formula & space group & functional & remark & mean density of states in a window of roughly ±0.2 eV centred on EF [states/eV per atom] \\
\hline
SrNi₂P₂ (strontium nickel phosphide) & I4/mmm & LDA & doubtful: it relaxed to a cell whose proportions differ from the given one's by over 8% & 0.614 \\
tantalum digermanide (TaGe₂) & Fddd & HSEsol+SOC & - & 0.242 \\